Calculated properties

crystal & space group & case & method & result \\
\hline
rhombohedral IrTe$_6$Br$_3$ & R$\bar{3}$c, #167 & - & HSE & computed largest spacing between adjacent energy levels near the Fermi level 1.671 eV; computed occupied-unoccupied gap 1.671 eV \\
Ag4Cu & - & (001) film, about 9 Å thick ({111} on the underlying cubic axes), with Zn for the outermost Ag & HSE & computed VBM–CBM gap 0.00 eV \\
MgSnGe2O6 & C2/c & - & SevenNet-l3i5 (machine-learned potential) & volume 14.9 Å3/atom \\
orthorhombic BiInMg & Pnma, #62 & - & optB88-vdW & electronic DOS in a window of about ±0.4 eV centered on the Fermi energy 0.243 states/eV per atom \\